Simulation summary

formula  system  method  remark  result
α-quartz SiO2(0001) with 9.7 geminal silanols per nm², then OH replaced by Cl at 6.3 per nm²  recoil ejection of SiCl2 from the surface, single-trajectory MD, 27.9 eV recoil of the whole SiCl2 group along the outward surface normal, 2 Si-O bonds to the surface, Si 3.86 Å below the highest atom, 1.44 nm² cell, 0 K, departing fragment including ligands taken along by the kicked atoms and excluding any that broke off  r²SCAN molecular dynamics  -  rise of the leaving fragment at t = 7.34 fs 0.53 Å; rise of the leaving fragment at t = 14.81 fs 1.03 Å; rise of the leaving fragment at t = 22.57 fs 1.50 Å; rise of the leaving fragment at t = 32.3 fs 2.02 Å; rise of the leaving fragment at t = 44.27 fs 2.56 Å; rise of the leaving fragment at t = 54.77 fs 3.01 Å
aminated monoclinic HfO2(001), with 3.8 bridging NH2 and 3.8 bridging OH per nm², then modified (added HCl: 5.7 per nm²)  recoil ejection of NH4 from the surface, kick along the outward normal to the group NH4 as a whole, which has no covalent bonds to the surface and whose N lies 0.54 Å below the highest atom, 1.06 nm² cell at 0 K, one trajectory after a recoil of 1.122 eV, the departing fragment being the kicked atoms with any ligands that hung on them, less any that have broken away  r²SCAN molecular dynamics  may be off, as the trajectory didn't conserve energy well  rise of the leaving fragment at t = 175.3 fs 3.51 Å
H-passivated Si(100)-2×1 (one H on every dimer atom) after H-to-I exchange at an areal density of 3.4 nm⁻²  recoil ejection of SiI from the surface, kick along the outward normal to the group SiI as a whole, which has 3 Si-Si bonds to the surface and whose Si lies 2.27 Å below the highest atom, 1.18 nm² cell at 0 K, one trajectory after a recoil of 31.27 eV, the departing fragment being the kicked atoms with any ligands that hung on them, less any that have broken away  r²SCAN molecular dynamics  -  rise of the leaving fragment at t = 8.52 fs 0.53 Å; rise of the leaving fragment at t = 17.23 fs 1.05 Å; rise of the leaving fragment at t = 26.04 fs 1.57 Å; rise of the leaving fragment at t = 34.98 fs 2.07 Å; rise of the leaving fragment at t = 44.04 fs 2.56 Å; rise of the leaving fragment at t = 53.25 fs 3.06 Å
Si0.5Ge0.5(100)-(2×1) with one H on each dimer atom, then H replaced by F at 6.5 per nm²  recoil ejection of F from the surface, kick along the outward normal to the F atom, which has 1 F-Si bond to the surface and is outermost, 1.22 nm² cell at 0 K, one trajectory after a recoil of 4.745 eV, the departing fragment being the kicked atoms with any ligands that hung on them, less any that have broken away  r²SCAN molecular dynamics  may be off, as the trajectory didn't conserve energy well  rise of the leaving fragment at t = 8.13 fs 0.53 Å; rise of the leaving fragment at t = 18.5 fs 1.03 Å; rise of the leaving fragment at t = 51.68 fs 1.54 Å; rise of the leaving fragment at t = 102.69 fs 2.01 Å